First-principles data

orthorhombic MnCoGe, (010) facet, 3.7 Å film by GGA-PBEsol -> near-Fermi-level density of states (DOS, window half-width ≈ 0.2 eV) 0.822 states/eV per atom, spin polarization near the Fermi level -15.23 %, maximum spin magnetic moment on a single atom 3.247 μB
FePt4Ni4 (I4/mmm, tetragonal), (100) facet, 7.8 Å film by r2SCAN+rVV10 -> near-Fermi-level density of states (DOS, window half-width ≈ 0.2 eV) 0.756 states/eV per atom, spin polarization near the Fermi level -53.70 %, maximum spin magnetic moment on a single atom 3.301 μB
BaCu2GaS4 (I-42m, tetragonal), (100) facet, 6.3 Å film by r2SCAN+D3(BJ)-ATM+SOC -> near-Fermi-level density of states (DOS, window half-width ≈ 0.2 eV) 0.770 states/eV per atom
EuIrSn2 (Cmcm), (001) surface, 3.7 Å film by HISS -> near-Fermi-level density of states (DOS, window half-width ≈ 0.2 eV) 0.491 states/eV per atom, spin polarization near the Fermi level 29.82 %, maximum spin magnetic moment on a single atom 6.951 μB
Rh5Al (Cmmm, orthorhombic), (010) facet, 11.4 Å film by r²SCAN -> near-Fermi-level density of states (DOS, window half-width ≈ 0.2 eV) 1.090 states/eV per atom
Ir3Ni (P4/mmm, tetragonal), (110) facet, 3.8 Å film by r²SCAN -> near-Fermi-level density of states (DOS, window half-width ≈ 0.2 eV) 1.775 states/eV per atom
NbW (P4/nmm, tetragonal), (001) facet, 12.9 Å film by HSE -> near-Fermi-level density of states (DOS, window half-width ≈ 0.2 eV) 0.892 states/eV per atom
Y2InN (Cmcm, orthorhombic), (001) facet, 12.0 Å film by r²SCAN -> near-Fermi-level density of states (DOS, window half-width ≈ 0.2 eV) 0.575 states/eV per atom
MgLaNi2Si2 (P-3m1) by HSE -> near-Fermi-level density of states (DOS, window half-width ≈ 0.2 eV) 0.483 states/eV per atom
dhcp FeH, (11-20) facet, 5.2 Å film by GGA-PBEsol -> near-Fermi-level density of states (DOS, window half-width ≈ 0.2 eV) 0.642 states/eV per atom, spin polarization near the Fermi level -62.83 %, maximum spin magnetic moment on a single atom 2.469 μB
SrPd2InSn, (100) surface slab, about 9 Å thick (on the ordered crystal's own axes), with Si for the outermost Sn by HSEsol -> near-Fermi-level density of states (DOS, window half-width ≈ 0.2 eV) 0.451 states/eV per atom
Au2AgZn (P4/mmm, tetragonal), (110) facet, 4.2 Å film by HSE12s (remark: doubtful) -> near-Fermi-level density of states (DOS, window half-width ≈ 0.2 eV) 0.199 states/eV per atom